DFT results

* Si(110):H (1 H per top Si), etch step (*Si)(*SiH)2SiF + HCl(g) → (*Si)(*SiH)SiClF + *SiH2 (HCl breaking the Si-Si chain bond), 1.25 nm² cell: r²SCAN+rVV10 (remark: not checked against measurements) energy of adsorption before reaction (negative = favourable) -0.22 eV, ΔE_rxn from isolated reactants to product 0.07 eV
* hydroxylated α-cristobalite SiO2(101) (4.9 OH/nm², single silanols), etch step (*O)Si(OH)3 + HCOOH(g) → *OH + Si(OCHO)(OH)3(g) (HCOOH breaking the last Si-O back bond; once the site has reacted with 2 H2O), 1.63 nm² cell: RPBE//r²SCAN+rVV10 (remark: not checked against measurements) energy of adsorption before reaction (negative = favourable) -0.35 eV, net energy change from isolated reactants to isolated products 0.07 eV, reaction energy from separated reactants to separated products at the most favorable site found 0.03 eV, ΔE_rxn from isolated reactants to adsorbed products (before desorption) -0.13 eV, E_des of the gaseous product 0.20 eV